Calculated properties

r2SCAN+rVV10//rev-vdW-DF2 gives *CH3CH2C(O)CHCHCHCH → *CH3CH2C(O)CHCHCHC + *H over Ru(0001) (remark: not checked against measurements) a reaction energy relative to isolated adsorbed species, without coadsorbate interactions of -0.38 eV.